Calculated properties

With r2SCAN, we obtain for CsNaGa₂H₈ [No. 148] a volume of 17 Å³ per atom.